We ran r²SCAN+U+rVV10 on NaBiCoCl6 (P-31c, No. 163) and found that its modulus of the Co atomic spin moment with SO coupling is 2.68 μB.